Simulation summary

With DFT (r2SCAN), we obtain for orthorhombic Rh3TiSc2 (space group Cmmm) a maximum ρλ over the transport axes of 13.0 ×10⁻¹⁶ Ω m². Calculations on Sc4Nb2N3S3 (space group C2/c) with DFT (r2SCAN) yield a maximum ρλ over the transport axes of 60.0 ×10⁻¹⁶ Ω m². Calculations on CaRh2IrGa4 (space group R-3m) with DFT (r2SCAN) yield a maximum ρλ over the transport axes of 123 ×10⁻¹⁶ Ω m². With DFT (r2SCAN), we obtain for orthorhombic Al4PtCa (space group Cmcm) a maximum ρλ over the transport axes of 28.2 ×10⁻¹⁶ Ω m².